[r2SCAN + harmonic transition-state theory] a Si dangling bond (backed by three O) near the interface of SiO2 on Si(001) under 1.5% biaxial compression, 3.6 Å into the amorphous SiO2 from interface 2, total charge 0, reaction: Si• + H2 → Si-H + H (remark: one path at one site in one model; only H's modes are counted; no tunnelling; the same calculation in HSE06 missed its lab check): H/D KIE for the forward step at 125 °C = 5.0, H/D KIE for the forward step at 400 °C = 3.0, factor by which the reverse reaction is faster with hydrogen than with deuterium at 125 °C = 2.2, factor by which the reverse reaction is faster with hydrogen than with deuterium at 400 °C = 1.8